DFT results

According to PBEsol, delafossite CuScO2 [R-3m] (under an applied pressure of 2.5 GPa) (remark: doubtful) has a mean lattice thermal conductivity at 300 K of 13.03 W/(m K), a lattice thermal conductivity across the c axis at 300 K of 13.27 W/(m K), a lattice thermal conductivity along the c axis at 300 K of 12.54 W/(m K) and a mean lattice thermal conductivity at 300 K with a single isotope of each element of 13.15 W/(m K). At the PET-OMat-S (machine-learned potential) level, wurtzite cadmium(II) sulfide (under an applied pressure of 2 GPa) shows a mean lattice thermal conductivity at 300 K of 13.09 W/(m K), a lattice thermal conductivity across the c axis at 300 K of 12.39 W/(m K), a lattice thermal conductivity along the c axis at 300 K of 14.47 W/(m K) and a mean lattice thermal conductivity at 300 K with a single isotope of each element of 13.76 W/(m K). In the lab, CdS (P63mc) at ambient pressure shows a thermal conductivity of 0.16 W/(cm K), or 16 W/(m K) (283 K). In the lab, CdS (greenockite, P63mc) at ambient pressure shows a thermal conductivity of 14 W/(m K) (in the basal plane). In the lab, CdS (wurtzite, P63mc) at ambient pressure shows a thermal conductivity of 0.2 W/(cm K) (along c). At the PET-OMat-S (machine-learned potential) level, Al2AsSb [P-4m2] (uniaxially strained by +2.4% along [001]) shows a mean lattice thermal conductivity at 300 K of 36.91 W/(m K), a lattice thermal conductivity across the c axis at 300 K of 38.45 W/(m K), a lattice thermal conductivity along the c axis at 300 K of 33.84 W/(m K) and a mean lattice thermal conductivity at 300 K with a single isotope of each element of 37.58 W/(m K). At the PBEsol level, zinc telluride (ZnTe) shows a mean lattice thermal conductivity at 300 K of 22.16 W/(m K) and a mean lattice thermal conductivity at 300 K with a single isotope of each element of 23.44 W/(m K). Experimentally, it has a thermal conductivity of 0.18 W/(cm K) (cubic, 300 K). At the PET-OMat-S (machine-learned potential) level, zinc aluminate spinel (uniaxially strained by +2.4% along [001]) shows a mean lattice thermal conductivity at 300 K of 20.32 W/(m K), a lattice thermal conductivity across the c axis at 300 K of 20.72 W/(m K), a lattice thermal conductivity along the c axis at 300 K of 19.53 W/(m K) and a mean lattice thermal conductivity at 300 K with a single isotope of each element of 20.84 W/(m K). In the lab, unstrained ZnAl2O4 (Fd-3m) shows a thermal conductivity of 27.3 W/(m K) (ceramic, 97.0% dense, xenon flash). According to PBEsol, B1 magnesium sulphide has a mean lattice thermal conductivity at 300 K of 18.21 W/(m K) and a mean lattice thermal conductivity at 300 K with a single isotope of each element of 19.17 W/(m K). At the PET-OMAD-S (machine-learned potential) level, antifluorite diberyllium carbide (under an applied pressure of 15 GPa) shows a mean lattice thermal conductivity at 300 K of 151.6 W/(m K) and a mean lattice thermal conductivity at 300 K with a single isotope of each element of 154.3 W/(m K). Measurements on Be2C (Fm-3m) at ambient pressure find a thermal conductivity of 20.9 W/(m K) (ceramic, 293 to 697 K, hot-pressed or sintered). According to PET-MAD-S 1.6 (machine-learned potential), AlGa2As3 [I-4m2] (uniaxially strained by +2.25% along [100]) has a mean lattice thermal conductivity at 300 K of 31.97 W/(m K), a lattice thermal conductivity across the c axis at 300 K of 36.25 W/(m K), a lattice thermal conductivity along the c axis at 300 K of 23.42 W/(m K) and a mean lattice thermal conductivity at 300 K with a single isotope of each element of 32.54 W/(m K). At the PET-OMat-S (machine-learned potential) level, famatinite-type Ga3InP4 shows a mean lattice thermal conductivity at 300 K of 42.35 W/(m K), a lattice thermal conductivity across the c axis at 300 K of 43.94 W/(m K), a lattice thermal conductivity along the c axis at 300 K of 39.15 W/(m K) and a mean lattice thermal conductivity at 300 K with a single isotope of each element of 43.96 W/(m K). According to PBEsol, cubic aluminium phosphide has a mean lattice thermal conductivity at 300 K of 86.43 W/(m K) and a mean lattice thermal conductivity at 300 K with a single isotope of each element of 86.43 W/(m K). In experiments on it, the thermal conductivity is 92 W/(m K) (cubic). At the PET-OMat-S (machine-learned potential) level, Cd4S3Se [P-43m] shows a mean lattice thermal conductivity at 300 K of 11.03 W/(m K) and a mean lattice thermal conductivity at 300 K with a single isotope of each element of 11.35 W/(m K). According to PET-OMat-S (machine-learned potential), half-Heusler NiTiSi (uniaxially strained by -1.2% along [001]) has a mean lattice thermal conductivity at 300 K of 31.16 W/(m K), a lattice thermal conductivity across the c axis at 300 K of 30.64 W/(m K), a lattice thermal conductivity along the c axis at 300 K of 32.21 W/(m K) and a mean lattice thermal conductivity at 300 K with a single isotope of each element of 35.35 W/(m K). According to PET-OMAD-S (machine-learned potential), marcasite-type osmium diphosphide [Pnnm] has a mean lattice thermal conductivity at 300 K of 35.57 W/(m K) and a mean lattice thermal conductivity at 300 K with a single isotope of each element of 36.19 W/(m K). At the PET-MAD-S 1.6+D3(BJ) (machine-learned potential) level, antifluorite rubidium sulphide shows a mean lattice thermal conductivity at 300 K of 3.473 W/(m K) and a mean lattice thermal conductivity at 300 K with a single isotope of each element of 3.494 W/(m K). According to PET-MAD-S 1.6+D3(BJ) (machine-learned potential), hexagonal dilithium peroxide [P63/mmc] (under an applied pressure of 3 GPa) has a mean lattice thermal conductivity at 300 K of 11.57 W/(m K), a lattice thermal conductivity across the c axis at 300 K of 13.00 W/(m K), a lattice thermal conductivity along the c axis at 300 K of 8.724 W/(m K) and a mean lattice thermal conductivity at 300 K with a single isotope of each element of 11.77 W/(m K). According to PET-OMAD-S (machine-learned potential), fluorite-type barium difluoride (uniaxially strained by +1.5% along [110]) has a mean lattice thermal conductivity at 300 K of 4.831 W/(m K) and a mean lattice thermal conductivity at 300 K with a single isotope of each element of 4.839 W/(m K). In the lab, unstrained BaF2 (fluorite, Fm-3m) shows a thermal conductivity of 12 W/(m K) (300 K). According to PET-MAD-S 1.6 (machine-learned potential), ZnMgO2 [P-6m2] (under biaxial strain of +1% in the (0001) plane) has a mean lattice thermal conductivity at 300 K of 29.20 W/(m K), a lattice thermal conductivity across the c axis at 300 K of 23.20 W/(m K), a lattice thermal conductivity along the c axis at 300 K of 41.19 W/(m K) and a mean lattice thermal conductivity at 300 K with a single isotope of each element of 30.32 W/(m K). According to PET-MAD-S 1.6+D3(BJ) (machine-learned potential), AlGa2Sb3 [I-4m2] has a mean lattice thermal conductivity at 300 K of 37.49 W/(m K), a lattice thermal conductivity across the c axis at 300 K of 40.67 W/(m K) and a mean lattice thermal conductivity at 300 K with a single isotope of each element of 38.22 W/(m K). According to PET-MAD-S 1.6 (machine-learned potential), diamond cubic Si [Fd-3m] (at 6 GPa) has a mean lattice thermal conductivity at 300 K of 170.5 W/(m K) and a mean lattice thermal conductivity at 300 K with a single isotope of each element of 180.4 W/(m K). Experiment gives Si (diamond cubic, Fd-3m) at ambient pressure a thermal conductivity of 150 W/(m K) (300 K). At the PET-MAD-S 1.6 (machine-learned potential) level, GeSi3 [P-4m2] shows a mean lattice thermal conductivity at 300 K of 84.28 W/(m K), a lattice thermal conductivity across the c axis at 300 K of 90.59 W/(m K), a lattice thermal conductivity along the c axis at 300 K of 71.67 W/(m K) and a mean lattice thermal conductivity at 300 K with a single isotope of each element of 94.15 W/(m K). In experiments on Si0.75Ge0.25 (alloy, amorphous), the thermal conductivity is 0.76 W/(m K) (film, differential 3-omega) and the thermal conductivity is 0.76 W/(m K) (298 K, cross-plane, sputtered film). At the PBEsol level, GaIn2P2As [I-4m2] shows a mean lattice thermal conductivity at 300 K of 18.50 W/(m K), a lattice thermal conductivity across the c axis at 300 K of 21.41 W/(m K) and a mean lattice thermal conductivity at 300 K with a single isotope of each element of 18.67 W/(m K). According to PBEsol, rock-salt barium monoselenide has a mean lattice thermal conductivity at 300 K of 8.212 W/(m K) and a mean lattice thermal conductivity at 300 K with a single isotope of each element of 8.432 W/(m K). According to PET-OMat-S (machine-learned potential), 2H-LiNbS2 [P63/mmc] (at 3 GPa) has a mean lattice thermal conductivity at 300 K of 13.78 W/(m K), a lattice thermal conductivity across the c axis at 300 K of 18.44 W/(m K), a lattice thermal conductivity along the c axis at 300 K of 4.446 W/(m K) and a mean lattice thermal conductivity at 300 K with a single isotope of each element of 13.99 W/(m K). At the PET-MAD-S 1.6 (machine-learned potential) level, B2SbP [P-4m2] shows a mean lattice thermal conductivity at 300 K of 186.7 W/(m K), a lattice thermal conductivity across the c axis at 300 K of 205.3 W/(m K), a lattice thermal conductivity along the c axis at 300 K of 149.7 W/(m K) and a mean lattice thermal conductivity at 300 K with a single isotope of each element of 245.0 W/(m K).